We ran PBEsol+DMFT on perovskite VScO₃ and found that its largest lasting moment of a d shell in the paramagnet is 1.906 μB and its largest instantaneous moment of a d shell is 2.135 μB. We ran hybrid DFT (HSE06) on Mn substituting for Ti (next to 1 C and 5 O) in Ti4CO5 in P-1 (1 in 12) and found that its density of states within about 0.4 eV of the Fermi level is 0.149 states/eV per atom, its spin polarisation near the Fermi level is 0.85 %, its net spin moment of the cell is 5.008 μB and its largest spin moment on one atom is 4.168 μB. We ran BLYP+D3(BJ) on Bi₈S₉O₃ in P1, No. 1 (remark: doubtful: it includes the strain energy of another functional's geometry) and found that its energy of mixing from Bi2O3 and Bi2S3 in the P31c structure is 38.03 meV/atom. We ran DFT-PBEsol on Au₃RhMn₄Sb₄ in P4̄3m, No. 215 and found that its density of states within about 0.4 eV of the Fermi level is 0.281 states/eV per atom, its largest spin moment on one atom is 4.036 μB, its magnetocrystalline anisotropy (positive for an easy axis) is 0.000 meV/atom, its magnetocrystalline anisotropy per volume (positive for an easy axis) is 0.000 MJ/m³, its orbital moment of the most magnetic element is 0.028 μB and its energy of mixing from MnRhSb and MnAuSb in the F-43m structure is -43.82 meV/atom.